DFT results

Ag2CdGeS3Te (Pc) by DFT-HSE06 -> crystal density 5.098 g/cc, average nearest-neighbor distance 2.391 Å, lattice constant a 6.979 Å, b 8.467 Å, lattice constant c 8.499 Å, conventional unit-cell parameter β 125.9 deg
CuAu-ordered InGaSb2 (P-4m2) by DFT-r2SCAN -> crystal density 5.553 g/cc, average nearest-neighbor distance 2.719 Å, lattice constant a 4.482 Å, lattice constant c 6.373 Å, minimum pair distance r_min around Ga sites 2.688 Å
Zr4NiPd3Sn4 (Fmm2) by r²SCAN+rVV10 -> crystal density 8.016 g/cc, average nearest-neighbor distance 2.691 Å, lattice constant a 6.409 Å, b 8.360 Å, lattice constant c 18.83 Å, mean distance between the Sn site and its first-shell neighbors 2.742 Å
TiAlCu3 (R3m), R3m order with 50% unlike pairs by DFT-r2SCAN -> crystal density 6.548 g/cc, average nearest-neighbor distance 2.460 Å, lattice constant a 4.137 Å, lattice constant c 27.26 Å
BaTiSb2 (Cmcm) by DFT-r2SCAN -> crystal density 5.575 g/cc, average nearest-neighbor distance 2.904 Å, lattice constant a 4.856 Å, b 19.12 Å, lattice constant c 5.501 Å, mean distance between the Sb site and its first-shell neighbors 2.736 Å
ZrHfSi (I4/mmm) by DFT-r2SCAN -> crystal density 8.592 g/cc, average nearest-neighbor distance 2.780 Å, lattice constant a 3.904 Å, lattice constant c 15.10 Å, mean distance between the hafnium site and the 8 closest atoms 2.797 Å
Ni2VTaO6 (R3) by DFT-r2SCAN -> crystal density 7.158 g/cc, average nearest-neighbor distance 1.961 Å, lattice constant a 5.058 Å, lattice constant c 13.99 Å, mean distance between the vanadium site and the 6 closest atoms 2.023 Å
YAsO4 (P21/c) by DFT-r2SCAN -> crystal density 5.736 g/cc, average nearest-neighbor distance 1.866 Å, lattice constant a 5.189 Å, b 4.978 Å, lattice constant c 5.179 Å, conventional unit-cell parameter β 99.60 deg; vs experimental value: YAsO4 (chernovite, I41/amd): density 4.866 g/cm³ (single crystal, calculated from X-ray cell)
NbSi2O6 (P-31m) by DFT-r2SCAN -> crystal density 4.944 g/cc, average nearest-neighbor distance 1.811 Å, lattice constant a 4.630 Å, lattice constant c 4.434 Å, mean distance between the silicon site and the 6 closest atoms 1.778 Å
Al2SnS4 (Cmcm) by DFT-r2SCAN -> crystal density 3.781 g/cc, average nearest-neighbor distance 2.435 Å, lattice constant a 3.666 Å, b 12.01 Å, lattice constant c 12.01 Å, mean distance between the aluminum site and the 6 closest atoms 2.474 Å
CaBeSbH (P3m1) by DFT-HSE06 -> crystal density 4.131 g/cc, average nearest-neighbor distance 1.944 Å, lattice constant a 4.110 Å, lattice constant c 4.722 Å, mean distance between the antimony site and the 3 closest atoms 2.466 Å
Zr2VRh3 (Immm) by DFT-r2SCAN -> crystal density 9.000 g/cc, average nearest-neighbor distance 2.621 Å, lattice constant a 3.176 Å, b 4.328 Å, lattice constant c 14.55 Å, mean distance between the vanadium site and the 8 closest atoms 2.601 Å
C4H12CdI2N4S4 (Fdd2) by rVV10 -> crystal density 2.462 g/cc, average nearest-neighbor distance 1.326 Å, lattice constant a 13.59 Å, b 29.00 Å, lattice constant c 8.359 Å, mean distance between the S site and its first-shell neighbors 1.677 Å
BaNbS3 (Pm-3m), +1% biaxial strain in the (001) plane by DFT-r2SCAN -> crystal density 4.613 g/cc, average nearest-neighbor distance 2.644 Å, minimum first-shell distance around S 2.421 Å, distance from S to its farthest first-shell neighbor 2.463 Å, lattice strain perpendicular to the (001) planes -0.721 %
Ba5Sr3Ca2Zn2 (I4mm), I4mm order with 47% unlike pairs by DFT-r2SCAN -> crystal density 3.308 g/cc, average nearest-neighbor distance 3.821 Å, lattice constant a 5.913 Å, lattice constant c 33.32 Å
TaCo3Si5 (Imm2) by DFT-r2SCAN -> crystal density 6.838 g/cc, average nearest-neighbor distance 2.321 Å, lattice constant a 3.804 Å, b 11.60 Å, lattice constant c 5.484 Å, mean distance between the cobalt site and the 8 closest atoms 2.358 Å